Task: estimate the HSE06 result for MgPbP2 (I-42d).
Answer: calculated band gap 1.1 eV

Q: What does r²SCAN give for HgMg5S4Te2 (P3m1)?
A: The calculated band gap is 0.8 eV.

In experiments on MgO (magnesia, Fm-3m), the band gap is 7.8 eV.
Q: What does r²SCAN give for MgO (magnesium oxide) (R3m)?
A: The calculated band gap is 4.3 eV.

Q: What does vdW-DF3-opt1 give for NiAgIr3 intermetallic (Cm)?
A: The calculated band gap is 0.0 eV.

Task: estimate the r2SCAN+rVV10 result for Pb3LaSe4 (lead lanthanum selenide) (Cmmm).
Answer: calculated band gap 0.0 eV

As measured, CaO (Fm-3m) has a band gap of 7.0 eV.
Q: What does HSE06 give for CaO (calcium oxide)?
A: The calculated band gap is 5.3 eV.

Q: What does r2SCAN+D3(BJ) give for Ga5In3S3Se5 (P3m1)?
A: The calculated band gap is 1.3 eV.

Task: estimate the WC result for KAuCl4 (P21/c) (+2.4% uniaxial strain along [010]).
Answer: calculated band gap 1.2 eV

Task: estimate the optB88-vdW result for La2Pt2Pd2P3 (lanthanum platinum palladium phosphide) (I-4m2).
Answer: calculated band gap 0.0 eV

Q: What does GW (G₀W₀@HSE06) give for SrLa2SnO6 (strontium lanthanum tin oxide) (R-3) (with the lattice vectors of CaLa2SnO6)?
A: The calculated band gap is 6.4 eV.

Q: What does HSE06 give for Bi3SbTe6 (R3m)?
A: The calculated band gap is 0.7 eV.

Q: What does PBEsol give for SrCaY4O8 (strontium calcium yttrium oxide) (F-43m) ((001)-plane biaxial strain: -1.6%)?
A: The calculated band gap is 4.0 eV.

Task: estimate the HSE06 result for PrSeCl (P4/nmm) (on the lattice of PrTeCl).
Answer: calculated band gap 1.8 eV

Task: estimate the r²SCAN result for Ti2TaVN2 (titanium tantalum vanadium nitride) (P4mm) ((100)-plane biaxial strain: -0.5%).
Answer: calculated band gap 0.0 eV

Task: estimate the HSE06 result for Cd3Se2Sn2Te3 (Imm2).
Answer: calculated band gap 0.0 eV

Q: What does HSE06 give for IrAl8 (I4/mmm) (at 5 GPa)?
A: The calculated band gap is 0.0 eV.

Q: What does HSE06 give for BaLaNO (R3m) ((0001)-plane biaxial strain: -2.4%)?
A: The calculated band gap is 1.8 eV.

Task: estimate the PBEsol+SOC result for IrCo3 intermetallic (C2/m).
Answer: calculated band gap 0.0 eV

Q: What does HLE16 give for AsGa3In3NP4 (P1)?
A: The calculated band gap is 0.9 eV.

Task: estimate the LDA result for Nb6MoPd intermetallic (Cmmm) (12 GPa).
Answer: calculated band gap 0.0 eV

Q: What does HSE06@PBE give for Hf3Si3N8 (R3)?
A: The calculated band gap is 4.1 eV.

Task: estimate the HSE06+D3 result for O2S (Aea2) (1 GPa).
Answer: calculated band gap 4.3 eV

In experiments on YGe (Cmcm), the band gap is 0 eV (metallic, no gap).
Task: estimate the optB88-vdW result for YGe (yttrium germanide) (P63/mmc) (initial structure: wurtzite).
Answer: calculated band gap 0.0 eV

Q: What does r2SCAN+rVV10 give for Al3S2SbSe (Cm) (with the lattice vectors of Al3AsSeS2)?
A: The calculated band gap is 0.0 eV.

Task: estimate the PBE0 result for GeTe4Zn2 (I-42m).
Answer: calculated band gap 2.0 eV

Task: estimate the PBEsol result for ZrCo3Al2 intermetallic (P4/mmm).
Answer: calculated band gap 0.0 eV

Task: estimate the HSE06 result for Cl12OsS2 (C2/m).
Answer: calculated band gap 1.3 eV

Task: estimate the PBEsol result for MgHf2N (magnesium hafnium nitride) (C2/m) (remark: doubtful: it relaxed to a cell whose proportions differ from the given one's by over 8%).
Answer: calculated band gap 0.0 eV

Task: estimate the LDA result for STeW (Cm).
Answer: calculated band gap 0.5 eV

Task: estimate the rev-vdW-DF2 result for InAlS2 (indium aluminum sulfide) (C2/m).
Answer: calculated band gap 0.0 eV

Task: estimate the r²SCAN result for Sc4InAl2N7 (scandium indium aluminum nitride) (R-3m).
Answer: calculated band gap 1.1 eV

Task: estimate the PBEsol result for Cu2SnS3 (copper tin sulfide) (Immm).
Answer: calculated band gap 0.0 eV